DFT results

Pt$_3$RhHf$_2$ (P4mm); HISS; average DOS within approximately ±0.2 eV of the Fermi level: 0.479 states/eV per atom